Crystal; Symmetry; Case; Functional; Remark; Result
ordered Sn₀.₅Si₀.₂₅Ge₀.₂₅O₂; Pmma, no. 51; -; N12; doubtful: it includes the strain energy of another functional's geometry; formation energy -1.87 eV/atom
PS3F; Pc; -; r2SCAN; -; hole mass (harmonic mean over directions) 1.468 m_e
niobium hemicarbide; P3̄m1, no. 164; -; AM05; -; density of states within about 0.2 eV of the Fermi level 0.482 states/eV per atom
VNbCaO₆; Cm, no. 8; -; HSE06; -; "calculated smallest direct gap 4.085 eV; median energy of the optical transitions 8.129 eV"
strontium acetylide; P1̄, no. 2; started as P-1 (form 2); AM05; doubtful: it includes the strain energy of another functional's geometry; energy relative to the P-1 (form 1) structure -0.020 meV/atom
Cu₉Ni; Cm, no. 8; -3% uniaxial strain along [001]; PBEsol; -; "density of states within about 0.2 eV of the Fermi level 0.374 states/eV per atom; energy relative to the unstrained cell 4.259 meV/atom; uniaxial stress, positive in tension -3.792 GPa"
Al₈IrCu₃; Pm3̄m, no. 221; -; HSE06; -; formation energy -0.32 eV/atom
AgPd₂Sb; P4/mmm, no. 123; -; MACE-MPA-0 (machine-learned potential); -; "shear modulus (Hill average) 21.83 GPa; Young's modulus (Hill average) 61.40 GPa; elastic constant C11 167.8 GPa; elastic constant C12 64.43 GPa; elastic constant C13 102.8 GPa; elastic constant C33 115.8 GPa"